Calculated properties

r2SCAN+rVV10 predicts that orthorhombic NiCo2Cu2Al intermetallic in Imm2, No. 44 has a computed bandgap energy of 0.00 eV. SCAN+rVV10 gives monoclinic Sb3Al5PAs7 in Pm, No. 6 a computed bandgap energy of 0.00 eV. DFT-HSE06 predicts that orthorhombic In2BSbAs2 in Imm2, No. 44 (+1% [100] uniaxial strain) has a computed bandgap energy of 0.00 eV. r2SCAN+SOC predicts that tetragonal hafnium sulfide (Hf5S4) in I4/m, No. 87 has a computed bandgap energy of 0.00 eV. DFT (LDA) gives Y3ScGa4O12 in Pm a computed bandgap energy of 3.95 eV. DFT-r2SCAN predicts that ZnSnAs2 in Amm2 (remark: doubtful: the gap is so narrow that the bands may be crossed or inverted) has a computed bandgap energy of 0.04 eV. In the lab, ZnSnAs2 (high-temperature) shows a band gap of 0.7 eV (298 K, approximate). optB88-vdW predicts that TiCr2 in Fd-3m (at 4 GPa) has a computed bandgap energy of 0.00 eV. DFT-PBEsol predicts that Cu9AuSn2 in P4/mmm has a computed bandgap energy of 0.00 eV. GW (G0W0@PBE) predicts that orthorhombic MgZn3STe3 in Amm2, No. 38 (+2% uniaxial deformation along [100], cell otherwise fixed) has a computed bandgap energy of 1.33 eV. DFT-PBEsol predicts that B4NAsSb2 in Amm2 has a computed bandgap energy of 0.00 eV. DFT (LDA) predicts that hexagonal Hf3IrHg2Al3 intermetallic in P-62m, No. 189 (12 GPa) has a computed bandgap energy of 0.00 eV. DFT-HSE06 predicts that monoclinic calcium cobalt nitride (Ca2Co2N3) in C2/m, No. 12 has a computed bandgap energy of 0.00 eV.